Calculated properties

r²SCAN run on Na5Er4Si4O16F (I-4, tetragonal) finished: VB1–VB2 splitting = 0.00 eV
r²SCAN run on Ca3ZrNb2N6 (C2/m, monoclinic) finished: magnitude of the Nb quadrupole coupling constant = 10.2 MHz, highest ν_NQR(Nb) = 1.70 MHz
r²SCAN+rVV10 run on RbHTe (Amm2, orthorhombic) finished: tellurium 5p occupation number per atom = 4.8, Te 5p-band center vs. VBM (occupied states) = -1.50 eV
r²SCAN+U run on K2USi6O15 (C2/c, monoclinic) finished: mean Bader charge on potassium atoms = 0.89 e, mean Bader charge on uranium atoms = 2.72 e, mean Bader charge on silicon atoms = 3.34 e, mean Bader charge on oxygen atoms = -1.64 e
r²SCAN run on Sc5RuAg4 (P4/mmm, tetragonal) (remark: metallic, and in good metals electrons carry most of the heat) finished: B/G = 2.56, longitudinal sound velocity = 4.77 km s⁻¹, transverse sound velocity = 2.42 km s⁻¹, mean sound velocity vm = 2.71 km s⁻¹, Debye characteristic temperature = 302 K, amorphous limit of the lattice thermal conductivity = 0.75 W/m-K
r²SCAN run on Sc5Mg4Co2 (Pbam) finished: magnetic moment = 0.00 μB/atom
HSE06 run on AgSbH2Cl8 (C2/m) finished: theoretical minimum direct band gap = 2.29 eV, theoretical electronic band gap Eg with SOC included = 2.28 eV, theoretical min. direct gap (incl. SOC) = 2.28 eV
r²SCAN run on ScAg2Sb (P4/mmm) finished: mean Bader charge on scandium atoms = 1.52 e, mean Bader charge on silver atoms = -0.32 e, mean Bader charge on antimony atoms = -0.88 e
r²SCAN+rVV10 run on La4SbSeS2 (P2/m) finished: unscreened Drude ħω_p = 3.02 eV, minimum unscreened ħω_p over polarizations = 2.76 eV, lowest plasmon energy ħω_pl = 11.31 eV, αs (opaque sample) = 55 %, luminous transmittance T_lum for a 10 nm thin film = 64 %, energy width ΔE of the hyperbolic window = 0.00 eV
r²SCAN run on Ag9ZnGa2 (P4/mmm, tetragonal) finished: mean Bader charge on silver atoms = -0.09 e, mean Bader charge on zinc atoms = 0.33 e, mean Bader charge on gallium atoms = 0.26 e
r²SCAN+rVV10 run on C10H10N2 (P21) finished: energy above the convex hull = 187 meV atom⁻¹, E_coh per atom = 5.01 eV per atom, density = 1.31 g/cm3
r²SCAN+U+rVV10 run on Mg2CoBr6 (P-31m, trigonal) finished: average Bader volume of Mg = 5.8 Å3, average Bader volume of Co = 11.6 Å3, average Bader volume of Br = 35.0 Å3
r²SCAN run on K3MnCr2Se6 (C2/m, monoclinic) finished: distance between the nearest manganese and selenium atoms = 2.55 Å, distance between the nearest chromium and selenium atoms = 2.58 Å, distance between the nearest potassium and selenium atoms = 3.21 Å
HSE06 run on C15H12N2O2S (P21, monoclinic) finished: theoretical bandgap energy = 3.70 eV
r²SCAN run on Y3Ag2Sn (Cmmm) finished: unscreened Drude ħω_p = 3.63 eV, minimum unscreened ħω_p over polarizations = 3.47 eV, lowest plasmon energy ħω_pl = 11.72 eV, αs (opaque sample) = 48 %, luminous transmittance T_lum for a 10 nm thin film = 31 %, energy width ΔE of the hyperbolic window = 0.00 eV
r²SCAN run on Cd5(BO3)3Cl (Cm, monoclinic) finished: 11 component of the elastic stiffness tensor in Voigt notation = 180 GPa, 12 component of the elastic stiffness tensor in Voigt notation = 77.3 GPa, 13 component of the elastic stiffness tensor in Voigt notation = 103 GPa, 22 component of the elastic stiffness tensor in Voigt notation = 139 GPa, 23 component of the elastic stiffness tensor in Voigt notation = 89.3 GPa, 33 component of the elastic stiffness tensor in Voigt notation = 149 GPa
r²SCAN run on Rb2LiPbF6 (R-3m, rhombohedral) finished: electron DOS effective mass = 2.9 m_0, effective density of states in the conduction band at room temperature = 1.2e+20 cm^-3, energy separation between the two lowest conduction bands = 3.84 eV, effective mass of holes = 34 m_0, density-of-states mass md* for holes = 21 m_0, valence-band effective DOS at room temperature = 2.4e+21 cm^-3
r²SCAN run on NaPu(SO4)2 (I-4) finished: hole eff. mass (c direction) = 28 m_0
r²SCAN run on GdYCu2O2S2 (P4mm, tetragonal) finished: mean Bader charge on gadolinium atoms = 2.07 e, mean Bader charge on yttrium atoms = 2.17 e, mean Bader charge on copper atoms = 0.42 e, mean Bader charge on oxygen atoms = -1.38 e, mean Bader charge on sulfur atoms = -1.17 e
r²SCAN shifted to the HSE06 gap run on HgZnS2 (Pmn21, orthorhombic) finished: n (E ∥ a, λ = 589 nm) = 2.66, real part of the refractive index for E ∥ b at 589 nm = 2.86, index of refraction for c-polarized light (589 nm) = 2.77
r²SCAN+U+rVV10 run on Cs3RbMn2Cl9 (P-3m1, trigonal) finished: Vzz(Rb) = -4.79 ×10²¹ V/m², electric field gradient asymmetry η at the rubidium nucleus = 0.00, magnitude of the Rb quadrupole coupling constant = 15.5 MHz, highest ν_NQR(Rb) = 7.73 MHz, Vzz(Mn) = 0.84 ×10²¹ V/m², electric field gradient asymmetry η at the manganese nucleus = 0.00
r²SCAN run on C15 UMn2 finished: U spin moment magnitude (with SOC) = 2.36 μB, Mn spin moment magnitude (with SOC) = 2.98 μB, net μ_spin (SOC) = 2.99 μB per formula unit
r²SCAN+rVV10 run on NaTcH2Cl8 (C2/m) finished: spontaneous magnetization = 0.088 T, spin polarization ratio at the Fermi level = 100 %
r²SCAN run on ZrPtAl (Pnma, orthorhombic) finished: E_form = -1.13 eV per atom
r²SCAN run on Ba2Ga7Ge (P-4m2) finished: interband ε2 averaged over 800–2500 nm = 29
r²SCAN run on Pb3Ga10GeO20 (C2/m) finished: 44 component of the elastic stiffness tensor in Voigt notation = 67.8 GPa, 55 component of the elastic stiffness tensor in Voigt notation = 53.5 GPa, 66 component of the elastic stiffness tensor in Voigt notation = 34.2 GPa, 15 component of the elastic stiffness tensor in Voigt notation = 2.6 GPa, 25 component of the elastic stiffness tensor in Voigt notation = 9.1 GPa, 35 component of the elastic stiffness tensor in Voigt notation = -10.9 GPa
r²SCAN run on Sc3Mg4In (Immm) finished: scandium 3d occupation number per atom = 2.0, centre of gravity of the occupied Sc 3d states with respect to the Fermi energy = -1.08 eV, indium 5s occupation number per atom = 1.4, centre of gravity of the occupied In 5s states with respect to the Fermi energy = -5.78 eV, indium 5p occupation number per atom = 3.1, centre of gravity of the occupied In 5p states with respect to the Fermi energy = -2.09 eV
r²SCAN+rVV10 run on BiCuPdTe3 (P212121) finished: Vzz(Bi) = 18.1 ×10²¹ V/m², electric field gradient asymmetry η at the bismuth nucleus = 0.94, magnitude of the Bi quadrupole coupling constant = 184 MHz, highest ν_NQR(Bi) = 28.4 MHz, Vzz(Cu) = 2.35 ×10²¹ V/m², electric field gradient asymmetry η at the copper nucleus = 0.19
HSE06 run on C14H16MnN2O6 (P21/c, monoclinic) finished: theoretical bandgap energy = 3.29 eV
r²SCAN run on beta-tin(II) tungstate finished: 11 component of the elastic stiffness tensor in Voigt notation = 42.6 GPa, 12 component of the elastic stiffness tensor in Voigt notation = 7.7 GPa, 44 component of the elastic stiffness tensor in Voigt notation = 17.1 GPa
r²SCAN run on CaCo2P2 (P-3m1) finished: CIELAB lightness L* = 80, CIE a* = -5, b* value = 6, chroma (C*ab) = 8
r²SCAN run on Sc4CAs (C2/c) finished: atomic volume = 19.3 Å^3/atom